Crystal, Space group, System, Theory, Result
CuGaSTe, "Cc, no. 9", -, HSE06, Young's modulus 80.9 GPa; shear modulus 31 GPa; bulk modulus 63 GPa
pyrite-type Se2Zn, "Pa-3, no. 205", -, AMSET (on r²SCAN's bands), mobility of electrons in the cell 49.9 cm²/(V s); mobility of holes in the cell 53.4 cm²/(V s)
BrSb2Te, "R-3m, no. 166", -, r²SCAN+rVV10, density 5.64 g/cm³; energy above competing phases 25 meV/atom; cohesive energy 2.66 eV/atom
Al2CuMn, "P4/mmm, no. 123", spin-paired calculation, r²SCAN, energy of formation -0.10 eV per atom